Calculated properties

Q: What does r²SCAN+rVV10 give for AlN(0001), with three F for every four top Al atoms, after adsorbing 4.0 HF per nm² (1.00 nm² cell) (remark: a rebuilt layer, which a real surface needn't reach; the polar slab has an unscreened field)?
A: The mean Bader charge before modification of surface Al bonded to 1 F of the added atoms is 2.52 e, the mean QTAIM (Bader) atomic charge of surface Al in the modified surface, 1 added F attached is 2.54 e, the mean d(Al–N) of intact back bonds, pre-modification, surface Al receiving 1 added F is 1.905 Å and the avg. Al-N back bond length, modified surface, intact bonds, surface Al with 1 added F is 1.873 Å.

Task: estimate the r²SCAN+rVV10 result for initially clean rutile GeO2(110) with 1.9 adsorbed HCl molecules per nm² (1.07 nm² cell) (remark: sensitive to the slab's thickness).
Answer: mean Bader charge before modification of surface Ge bonded to 1 Cl of the added atoms 2.52 e, mean QTAIM (Bader) atomic charge of surface Ge in the modified surface, 1 added Cl attached 2.47 e, mean d(Ge–O) of intact back bonds, pre-modification, surface Ge receiving 1 added Cl 1.852 Å and avg. Ge-O back bond length, modified surface, intact bonds, surface Ge with 1 added Cl 1.915 Å

Q: What does r²SCAN+rVV10 give for a-Si3N4 with mixed NH2/NH termination (restructured, HCl uptake of 1.7 molecules nm⁻²) (1.16 nm² cell) (remark: a rebuilt layer, which a real surface needn't reach; one patch of a glass that a learned potential made; the starting surface has a lower form)?
A: The mean Bader charge before modification of surface N bonded to 1 H of the added atoms is -1.98 e and the mean QTAIM (Bader) atomic charge of surface N in the modified surface, 1 added H attached is -1.57 e.

Task: estimate the r²SCAN+rVV10 result for Ge(100)-(2×1) surface with every dimer terminated by one H per atom, loaded with 2.3 HCl/nm² (1.28 nm² cell) (remark: a rebuilt layer, which a real surface needn't reach).
Answer: mean Bader charge before modification of surface Ge bonded to 1 Cl of the added atoms 0.31 e, mean QTAIM (Bader) atomic charge of surface Ge in the modified surface, 1 added Cl attached 0.46 e, pre-modification average Ge–Ge back-bond distance (bonds that remain unbroken) at surface Ge sites that bind 1 added Cl 2.454 Å and d_bb(Ge–Ge), mean over intact back bonds, after modification, surface Ge bonded to 1 added Cl 2.439 Å

Q: What does r²SCAN+rVV10 give for initially clean Au(111) after adsorption of 6.9 O atoms per nm² (0.87 nm² cell) (remark: a rebuilt layer, which a real surface needn't reach)?
A: The mean Bader charge before modification of surface Au bonded to 1 O of the added atoms is -0.03 e, the mean QTAIM (Bader) atomic charge of surface Au in the modified surface, 1 added O attached is 0.25 e, the pre-modification average Au–Au back-bond distance (bonds that remain unbroken) at surface Au sites that bind 1 added O is 2.907 Å and the d_bb(Au–Au), mean over intact back bonds, after modification, surface Au bonded to 1 added O is 2.912 Å.